| Formula | Space group | Method | Im(ñ) of the film at 248 nm | Refractive index n of the film at 248 nm |
|---|---|---|---|---|
| Bi2IrO6 | P42/mnm, #136 | r2SCAN, with independent particles | 1.01 | 2.46 |